Computed values

Task: estimate the DFT-PBEsol result for Fe₆GeAs [R-3m, no. 166].
Answer: cell volume per atom 11.1 Å³ per atom

Task: estimate the HSE06@PBE result for the indium aluminum oxide InAlO₃ [R3m, no. 160].
Answer: calculated lowest direct band-gap energy E_dir 3.866 eV

Task: estimate the WC result for ordered Ge₀.₄Si₀.₆ [R3m, no. 160] (under +1.2% shear between [11-20] and [0001]).
Answer: calculated lowest direct band-gap energy E_dir 0.880 eV

Q: What does DFT-r2SCAN give for YBCO (YBa2Cu3O7) (-1% biaxial strain in the (001) plane)?
A: The electronic density of states near the Fermi level (within about 0.4 eV) is 0.231 states/eV per atom, the E_strained − E_unstrained is 2.718 meV atom⁻¹ and the half-trace of the in-plane stress tensor (compression negative) is -3.365 GPa.

Task: estimate the GW (G0W0 from PBE) result for GeSiO4 [Cmmm] (+2% uniaxial strain along [100]).
Answer: calculated lowest direct band-gap energy E_dir 5.395 eV

Q: What does DFT (LDA) give for the strontium magnesium arsenide SrMg₂As₂ [P-3m1, no. 164]?
A: The cell volume per atom is 24.1 Å³ per atom.

Q: What does DFT-PBE give for CaHgGeSe3 [P-6]?
A: The calculated lowest direct band-gap energy E_dir is 1.367 eV.

Q: What does DFT-PBE give for MgSiO₃ [R32, no. 155] (uniaxially strained by +2.4% along [1-100], zero transverse strain)?
A: The E_strained − E_unstrained is 4.975 meV atom⁻¹ and the uniaxial stress (+ tensile, − compressive) is 7.780 GPa.

Task: estimate the DFT-PBEsol result for PdCoO₂ delafossite ((0001) biaxial strain, ε = +2%).
Answer: average band velocity magnitude at EF 5.336 10⁵ m/s

Q: What does DFT-PBEsol give for beta-Si₃N₄ (uniaxially strained by +3.6% along [11-20], zero transverse strain)?
A: The mean NN distance is 1.754 Å, the smallest first-neighbour distance of nitrogen is 1.748 Å and the longest N bond length in the first coordination shell is 1.772 Å.

Q: What does PBE+D3(BJ) give for W₂Mo₂S₇Se [Pm, no. 6]?
A: The cell volume per atom is 17.7 Å³ per atom.

Q: What does DFT-PBE give for the titanium vanadium oxide TiVO₄ [Pmc2₁, no. 26] ((001) biaxial strain, ε = +1%)?
A: The electronic density of states near the Fermi level (within about 0.4 eV) is 0.223 states/eV per atom, the spin polarisation near the Fermi level is 75.61 %, the largest atomic spin magnetic moment is 1.010 μ_B, the E_strained − E_unstrained is 1.477 meV atom⁻¹ and the half-trace of the in-plane stress tensor (compression negative) is 1.671 GPa.